First-principles data

orthorhombic Cs2PdHgI5Cl in Fmm2 by SevenNet-0 (machine-learned potential) (remark: doubtful: the cell and its end members may not have kept one structure) => E_mix (ref. Cs2PdHgCl6 and Cs2PdHgI6, both I4/mmm) 3.555 meV atom⁻¹